We ran HSE06+D3(BJ) on an O dangling bond (backed by one Hf) with added H near the interface of amorphous HfO2 on monolayer WSe2 (1.3 Å into the amorphous HfO2 from interface 1) (remark: one site in one model; shallow levels aren't counted; a lower structure may be missing) and found that its thermodynamically stable charge state over the entire 1L-WSe2 band gap is 0.00 e.